## Au5Ag6Ga (001) surface (Immm), 11.9 Å slab
DFT-HSE06 results
WF: 4.5 eV